Computed values

Q: What does MS2 give for trigonal Mo2 S3 Te1 (P3m1)?
A: The calculated band gap is 0.29 eV.

Q: What does r²SCAN give for rhombohedral Ge1 S1 Se1 Sn1 (R3m)?
A: The calculated band gap is 0.17 eV.

Task: estimate the HSE06@PBE result for rhombohedral Al1 Ga1 In2 O6 (R3) ((11-20)-plane biaxial strain: +3%).
Answer: calculated band gap 3.39 eV

Task: estimate the GGA-PBEsol result for Pt3Cu (Cmmm).
Answer: calculated band gap 0.00 eV

Task: estimate the DFT-LDA result for hexagonal Cl3 Mn2 N3 Sc2 (P-6m2).
Answer: calculated band gap 0.00 eV

Task: estimate the HSE06@PBE result for MgCdSn2O6 (R3).
Answer: calculated band gap 3.11 eV

Task: estimate the HSE03+SOC result for rhombohedral Pb1 Se2 Sn1 (R-3m) (uniaxial strain ε = +3.6% along [11-20]).
Answer: calculated band gap 0.00 eV

Task: estimate the mBJ result for Zr2PtNiSn2 (R3m).
Answer: calculated band gap 0.75 eV